Calculated properties

According to PET-OMAD-S (machine-learned potential), a neutral Se vacancy (next to 1 Mg and 3 Zn) in Mg2Zn4S3Se3 in Cm (48-atom cell, from the pure elements) has an energy of formation of 3.35 eV.